a-InGaZnO₄, O atom (bonded to 1 In, 1 Ga and 1 Zn; 3.69 Å from the defect) at interstitial H (charge +1; as a hydroxyl; nearest metals Zn at 2.2 Å, Ga at 2.3 Å, In at 2.4 Å, In at 2.6 Å and Zn at 2.7 Å) by r²SCAN (remark: such values missed their lab check; a learned potential made the glass) -> C_Q(¹⁷O) 6.02 MHz, EFG asymmetry parameter η 0.48